First-principles data

compound	case	functional	remark	result
non-crystalline In–Ga–Zn oxide with [In]:[Ga]:[Zn] = 10:1:1	Zn atom (bonded to 4 O at 1.94 to 2.03 Å), undefected host, quenched structure no. 5	r2SCAN	such values missed their lab check; a learned potential made the glass	quadrupole coupling C_Q of ⁶⁷Zn 19.3 MHz; field-gradient asymmetry η 0.73
the aqueous cleavage of the Si-Sb bond of SiH2(OH)-SbH2 (a cluster model of antimony-doped silicon) by NH2O⁻	3 further explicit waters, etchant at 1 mol/L, associative path	r2SCAN-D4/SMD//B3LYP-D4	this method missed its lab check	Gibbs energy barrier at 25 °C (largest rise from the reactants or any minimum reached first) 34.0 kJ/mol; log10 of the Eyring rate per bond in s⁻¹ (25 °C, 1 mol/L of etchant) 6.8